Crystal & Symmetry & Case & Theory & Remark & Result \\
\hline
c-Si & - & Cu at a substitutional site, charge 0, spin 1/2, about Cs symmetry & DD-PBE0 on HSE06 geometries & not the lowest state that a search found; not HSE06's ground state; may be spin-contaminated; sensitive to the k-mesh & net spin on all the Cu atoms 0.16 electrons; net spin on all the Si atoms 0.84 electrons \\
baddeleyite (ZrO$_{2}$) & - & substitutional Cu on the Zr site, charge -2, spin 1/2, about C1 symmetry & HSE & - & net spin on all the Cu atoms 0.74 electrons; net spin on all the O atoms 0.24 electrons; net spin on all the Zr atoms 0.01 electrons \\
anatase (TiO$_{2}$) & - & substitutional Cu on the Ti site, charge 0, spin 3/2, about C2v symmetry & r2SCAN on HSE06 geometries & a lower, rearranged state exists & net spin on all the Cu atoms 1.02 electrons; net spin on all the O atoms 1.99 electrons; net spin on all the Ti atoms -0.01 electrons \\
α-quartz SiO$_{2}$ & P3$_{2}$21, no. 154 & pair made of substitutional N on the O site and interstitial Cu, charge +2, spin 1, about C1 symmetry & PBEsol on HSE06 geometries & - & net spin on all the Cu atoms 0.64 electrons; net spin on all the N atoms 0.82 electrons; net spin on all the O atoms 0.53 electrons; net spin on all the Si atoms 0.01 electrons \\
zinc-blende SiGe & - & substitutional Cu on the Si site, an ordered alloy, charge -2, spin 1/2, about Cs symmetry & PBEsol on HSE06 geometries & - & net spin on all the Cu atoms 0.17 electrons; net spin on all the Ge atoms 0.49 electrons; net spin on all the Si atoms 0.34 electrons \\
antiferrodistortive SrTiO$_{3}$ & - & substitutional Cu on the Ti site, charge -1, spin 1, about C1 symmetry & PBEsol on HSE06 geometries & some of the distortion may be the host's own & net spin on all the Cu atoms 0.92 electrons; net spin on all the O atoms 1.00 electrons; net spin on all the Sr atoms -0.02 electrons; net spin on all the Ti atoms 0.11 electrons \\
wurtzite GaN & P6$_{3}$mc, no. 186 & substitutional Cu on the Ga site, charge +1, spin 3/2, about C3v symmetry & DD-PBE0 on HSE06 geometries & - & net spin on all the Cu atoms 0.84 electrons; net spin on all the Ga atoms 0.01 electrons; net spin on all the N atoms 2.15 electrons \\
bixbyite In$_{2}$O$_{3}$ & Ia$\bar{3}$, no. 206 & substitutional Cu on the In site, charge 0, spin 1, on the In site with 6 O at a mean 2.18 Å, about S6 symmetry & HSE & - & net spin on all the Cu atoms 1.03 electrons; net spin on all the In atoms -0.01 electrons; net spin on all the O atoms 0.98 electrons \\